{"compound": "RbLiSiF6", "space_group": "P312, No. 149", "method": "DD-r²SCANH", "calculated widest gap near the Fermi level [eV]": 13.83, "calculated gap between filled and empty levels [eV]": 13.83}
{"compound": "InAl4GaSe5S", "space_group": "Cm, No. 8", "method": "DFT-LDA", "remark": "doubtful: it includes the strain energy of another functional's geometry", "energy of mixing from InGa5Se5S and InAl5Se5S in the Cm structure [meV/atom]": -8.056}
{"compound": "Ba-Mg-Au compound BaMgAu", "space_group": "P4/nmm, No. 129", "method": "GGA-PBEsol", "lowest optical phonon at the zone centre (negative if imaginary) [cm⁻¹]": 48.44}
{"compound": "Pb2SnS2Te", "space_group": "P-3m1, No. 164", "method": "HSE", "calculated smallest direct gap [eV]": 0.599}
{"compound": "Ti-Au compound Ti2Au", "space_group": "I4/mmm, No. 139", "method": "PBEsol+DMFT", "largest lasting moment of a d shell in the paramagnet [μB]": 0.089, "largest instantaneous moment of a d shell [μB]": 1.663, "mass enhancement of the quasiparticles": 1.168}
{"compound": "sodium scandium sulfide (NaScS2)", "space_group": "R-3m, No. 166", "system": "(11-20) face, 3.7 Å thick film", "method": "r²SCAN+rVV10", "electron affinity [eV]": 2.89}
{"compound": "Mg-Sc-Pd-Ga compound MgScPd4Ga2", "space_group": "R-3m, No. 166", "system": "(10-10) face, 5.1 Å thick film", "method": "r²SCAN", "mean distance to the nearest neighbour [Å]": 2.575, "distance between the film's outermost nuclei [Å]": 3.722, "shortest distance between two atoms [Å]": 2.535}
{"compound": "ZrTa2Fe3", "space_group": "P4/mmm", "system": "(110) surface, 8.6 Å film", "method": "GGA-PBEsol", "magnetic moment [μB per atom]": 0.05}
{"compound": "Sr-Au-Ag-Zn compound Sr2Au4AgZn3", "space_group": "P-4m2, No. 115", "system": "neutral vacant Au site (site 3 of 3), 30-site supercell, all Δμ = 0 relative to the elemental phases", "method": "HSE", "remark": "doubtful: it includes the strain energy of another functional's geometry", "formation energy [eV]": 0.53}
{"compound": "rubidium calcium bromide (Rb2CaBr4)", "space_group": "C2/m, No. 12", "system": "(110) face, 8.2 Å thick film", "method": "r²SCAN", "electron affinity [eV]": 1.70}
{"compound": "Te2Se", "space_group": "R3m, No. 160", "system": "Sb replacing Se, 1/16 substitution", "method": "r²SCAN+D3(BJ)", "calculated widest gap near the Fermi level [eV]": 0.504, "calculated gap between filled and empty levels [eV]": 0.000}
{"compound": "titanium vanadium oxide (TiVO4)", "space_group": "C2/m, No. 12", "method": "GGA-PBEsol", "magnetic moment [μB per atom]": 0.17}